Ta$_{15}$Ru in Pm-3m, at p = 10 GPa; AM05; density of states within about 0.4 eV of the Fermi level: 1.113 states/eV per atom
HfVSe3Te in Pm, no spin; r²SCAN+D3(BJ); density of states within about 0.4 eV of the Fermi level: 0.657 states/eV per atom